Task: estimate the DFT-HSE06 result for H_i near the m-HfO2(001)/a-SiO2 interface (within amorphous SiO2, 1.6 Å off interface 1, attached to 1 O in charge state q = +1, to 1 Si in charge state q = -1) (remark: one site in one model; includes a wider rearrangement of the stack; this method missed its lab check).
Answer: transition level above valence band of monoclinic HfO2 (+1/-1) 4.33 eV, transition level below conduction band of monoclinic HfO2 (+1/-1) 1.36 eV, transition level above valence band of amorphous SiO2 (+1/-1) 4.87 eV and transition level below conduction band of amorphous SiO2 (+1/-1) 2.60 eV